First-principles data

Crystal & Space group & Case & Theory & Remark & Result \\
\hline
α-gallium mononitride & - & substitutional Be on the Ga site complexed with the N vacancy, charge 0, C3v symmetry, local vibrational mode: the 3rd highest of 3, in a phonon gap & RPBE at r2SCAN's lattice & its lab check passed, but had no case like this & harmonic frequency 427 cm^-1 \\
SiC & P63mc & interstitial N at the Si core of the basal 90° Shockley partial, 4H polytype, Burgers vector 1/3⟨1-100⟩, line along ⟨11-20⟩, glide plane (0001), core structure: glide set, with the single-period reconstruction, one defect per 12.3 Å of line & HSE06 on r2SCAN geometries & the same calculation in r2SCAN missed its lab check in Si & defect–dislocation interaction energy, attraction counted as positive, Fermi energy 0.76 eV above the valence band edge 4.13 eV; defect–dislocation interaction energy, attraction counted as positive, Fermi energy 2.61 eV above the valence band edge 3.73 eV \\